[HISS] In9Ga2Sn (space group Pmmm), neutral In vacancy (site 6 of 6), 24-atom cell: density of states within about 0.4 eV of the Fermi level = 0.395 states/eV per atom
[PBEsol] hexagonal Y₂Ir₃Ga (space group P6₃/mmc, No. 194): density of states within about 0.4 eV of the Fermi level = 0.635 states/eV per atom, shear modulus (Hill average) = 73.90 GPa, Young's modulus (Hill average) = 195.0 GPa, elastic constant C11 = 316.5 GPa, elastic constant C12 = 114.1 GPa, elastic constant C13 = 117.0 GPa
[r2SCAN] tetragonal ScPdAuAg (space group I4̄m2, No. 119), neutral silver-on-scandium antisite defect, 32 atoms/cell: density of states within about 0.4 eV of the Fermi level = 0.400 states/eV per atom
[PBEsol] La6Ir2PtNi (space group R3), neutral H interstitial, 30-atom cell: density of states within about 0.4 eV of the Fermi level = 0.751 states/eV per atom
[HSE06] rhombohedral Ti₆CSb (space group R3̄, No. 148), lead substituting for antimony, 1 out of 4: density of states within about 0.4 eV of the Fermi level = 0.420 states/eV per atom
[r2SCAN] La7YHf6 (space group Amm2): density of states within about 0.4 eV of the Fermi level = 1.245 states/eV per atom, energy of mixing from Y4Hf3 and La4Hf3 in the I4/mmm structure = -1.162 meV/atom
[LDA] monoclinic Y₈P₃S₄ (space group C2/m, No. 12), neutral interstitial hydrogen, 30 atoms/cell: density of states within about 0.4 eV of the Fermi level = 0.361 states/eV per atom
[HSE06] cubic Ti₆PdIn (space group Pm3̄, No. 200), cobalt substituting for palladium, 1 out of 4: density of states within about 0.4 eV of the Fermi level = 0.724 states/eV per atom
[BEEF-vdW] cubic WAl₁₂ (space group Im3̄, No. 204) (remark: doubtful): density of states within about 0.4 eV of the Fermi level = 0.325 states/eV per atom
[OFR2] Y2PTe (space group P63/mmc): density of states within about 0.4 eV of the Fermi level = 0.388 states/eV per atom
[r2SCAN] TiSn3NbS10 (space group P3m1), neutral S vacancy (site 1 of 10), 45-atom cell: density of states within about 0.4 eV of the Fermi level = 0.222 states/eV per atom
[AM05] trigonal Pt₂In₃ (space group P3̄m1, No. 164), silver substituting for platinum, dopant: Ag, 16.7%: density of states within about 0.4 eV of the Fermi level = 0.260 states/eV per atom
[PBEsol] SrCaRu2O6 (space group Amm2), H substituting for O (site 2 of 4), 1 in 18: density of states within about 0.4 eV of the Fermi level = 0.676 states/eV per atom
[PBEsol] Mo4Ru6CoNi (space group Cm): density of states within about 0.4 eV of the Fermi level = 1.024 states/eV per atom, energy of mixing from Mo2Ru3Ni and Mo2Ru3Co in the P3m1 structure = 1.896 meV/atom
[r2SCAN+SOC] tetragonal TiPt₉Pd₂ (space group P4/mmm, No. 123), neutral platinum monovacancy (site 1 of 4), 24 atoms/cell: density of states within about 0.4 eV of the Fermi level = 1.012 states/eV per atom
[revTPSS] cubic Hf₄Co₇Si₆ (space group Im3̄m, No. 229): density of states within about 0.4 eV of the Fermi level = 0.508 states/eV per atom
[r2SCAN] CsCl-type MnPd, vanadium substituting for manganese, 1 out of 16 (remark: not the ground state; doubtful: the run may have ended in a false, metastable or unconverged electronic or spin state): density of states within about 0.4 eV of the Fermi level = 0.489 states/eV per atom, spin polarisation near the Fermi level = -16.29 %, net spin moment of the cell = 72.18 μB
[MS-B86bl] TaFe4In (space group F-43m), neutral In-on-Fe antisite, 24-atom cell: density of states within about 0.4 eV of the Fermi level = 0.646 states/eV per atom, spin polarisation near the Fermi level = -10.39 %, net spin moment of the cell = 25.87 μB, largest spin moment on one atom = 2.003 μB
[PBEsol] hexagonal CePdSb (space group P6₃/mmc, No. 194), silver substituting for palladium, dopant: Ag, 12.5%: density of states within about 0.4 eV of the Fermi level = 2.830 states/eV per atom, net spin moment of the cell = 8.949 μB, largest spin moment on one atom = 0.926 μB
[mBEEF] L12 Pt3Sn (space group Pm-3m), Ti substituting for Sn, 1 in 8: density of states within about 0.4 eV of the Fermi level = 0.355 states/eV per atom
[PBEsol] TaMo4Si3 (space group C2/c), neutral Mo-on-Si antisite (next to 8 Mo and 2 Si), 32-atom cell: density of states within about 0.4 eV of the Fermi level = 0.659 states/eV per atom
[r2SCAN] cubic BaPdSn (space group P2₁3, No. 198): density of states within about 0.4 eV of the Fermi level = 0.346 states/eV per atom
[HSE12] tetragonal CrN (space group I4/m, No. 87) (remark: doubtful: the cells may differ in a second way, such as a distortion that only some of them made, so their differences needn't come from the stated change): density of states within about 0.4 eV of the Fermi level = 0.339 states/eV per atom
[LDA] tetragonal La₂Ni₂Sn (space group P4/mbm, No. 127), neutral nickel monovacancy, 30 atoms/cell: density of states within about 0.4 eV of the Fermi level = 0.755 states/eV per atom